First-principles data

CsAc2CuTeS3 (Cmcm) (element: Cu) was studied in PBEsol, harmonic, where its lowest Γ-point optical phonon frequency (PBEsol, negative if imaginary) equals -57 cm^-1, its ω_max(Γ) (PBEsol, no NAC) equals 329 cm^-1, its minimum phonon wavenumber over wave vectors that double the unit cell (DFT-PBEsol, negative when imaginary) equals -57 cm^-1, its largest imaginary phonon frequency from PBEsol (shown as negative, 0 if none) equals -57 cm^-1 and its upper edge of the PBEsol phonon spectrum equals 335 cm^-1.

Within PBEsol, harmonic, LiBeBr3 (C2/c) is found to have a lowest Γ-point optical phonon frequency (PBEsol, negative if imaginary) of 49 cm^-1, an ω_max(Γ) (PBEsol, no NAC) of 534 cm^-1, a minimum phonon wavenumber over wave vectors that double the unit cell (DFT-PBEsol, negative when imaginary) of 31 cm^-1, a largest imaginary phonon frequency from PBEsol (shown as negative, 0 if none) of 0 cm^-1, an upper edge of the PBEsol phonon spectrum of 561 cm^-1 and a centroid of the PBEsol phonon density of states of 195 cm^-1.

tetragonal SmLiSiO₄ (I4̄) was studied in PBEsol, harmonic, where its lowest Γ-point optical phonon frequency (PBEsol, negative if imaginary) equals 178 cm^-1, its ω_max(Γ) (PBEsol, no NAC) equals 875 cm^-1, its minimum phonon wavenumber over wave vectors that double the unit cell (DFT-PBEsol, negative when imaginary) equals 81 cm^-1, its largest imaginary phonon frequency from PBEsol (shown as negative, 0 if none) equals 0 cm^-1, its upper edge of the PBEsol phonon spectrum equals 977 cm^-1 and its centroid of the PBEsol phonon density of states equals 440 cm^-1.

NaOH (R3m) was studied in PBEsol, harmonic, where its lowest Γ-point optical phonon frequency (PBEsol, negative if imaginary) equals 214 cm^-1, its ω_max(Γ) (PBEsol, no NAC) equals 3630 cm^-1, its minimum phonon wavenumber over wave vectors that double the unit cell (DFT-PBEsol, negative when imaginary) equals 53 cm^-1, its largest imaginary phonon frequency from PBEsol (shown as negative, 0 if none) equals 0 cm^-1, its upper edge of the PBEsol phonon spectrum equals 3649 cm^-1 and its centroid of the PBEsol phonon density of states equals 672 cm^-1.

orthorhombic RhTaGe (Pnma) (element: Ge) was studied in PBEsol, harmonic, where its lowest Γ-point optical phonon frequency (PBEsol, negative if imaginary) equals 86 cm^-1, its ω_max(Γ) (PBEsol, no NAC) equals 293 cm^-1, its minimum phonon wavenumber over wave vectors that double the unit cell (DFT-PBEsol, negative when imaginary) equals 57 cm^-1, its largest imaginary phonon frequency from PBEsol (shown as negative, 0 if none) equals 0 cm^-1, its upper edge of the PBEsol phonon spectrum equals 301 cm^-1 and its centroid of the PBEsol phonon density of states equals 176 cm^-1.

tetragonal hafnium silicon selenide (P4/nmm) was studied in PBEsol, harmonic, where its lowest Γ-point optical phonon frequency (PBEsol, negative if imaginary) equals 96 cm^-1, its ω_max(Γ) (PBEsol, no NAC) equals 334 cm^-1, its minimum phonon wavenumber over wave vectors that double the unit cell (DFT-PBEsol, negative when imaginary) equals 58 cm^-1, its largest imaginary phonon frequency from PBEsol (shown as negative, 0 if none) equals 0 cm^-1, its upper edge of the PBEsol phonon spectrum equals 392 cm^-1 and its centroid of the PBEsol phonon density of states equals 205 cm^-1.

hexagonal AlBaGe (P6̄m2) (at: A) was studied in PBEsol, harmonic, where its lowest Γ-point optical phonon frequency (PBEsol, negative if imaginary) equals 56 cm^-1, its ω_max(Γ) (PBEsol, no NAC) equals 342 cm^-1, its minimum phonon wavenumber over wave vectors that double the unit cell (DFT-PBEsol, negative when imaginary) equals 10 cm^-1, its largest imaginary phonon frequency from PBEsol (shown as negative, 0 if none) equals -21 cm^-1, its upper edge of the PBEsol phonon spectrum equals 342 cm^-1 and its minimum A-point phonon frequency (PBEsol, imaginary modes given as negative) equals 10 cm^-1.

Within PBEsol, harmonic, monoclinic ZnLi₂F₄ (C2/m) is found to have a lowest Γ-point optical phonon frequency (PBEsol, negative if imaginary) of 59 cm^-1, an ω_max(Γ) (PBEsol, no NAC) of 549 cm^-1, a minimum phonon wavenumber over wave vectors that double the unit cell (DFT-PBEsol, negative when imaginary) of 51 cm^-1, a largest imaginary phonon frequency from PBEsol (shown as negative, 0 if none) of 0 cm^-1, an upper edge of the PBEsol phonon spectrum of 639 cm^-1 and a centroid of the PBEsol phonon density of states of 293 cm^-1.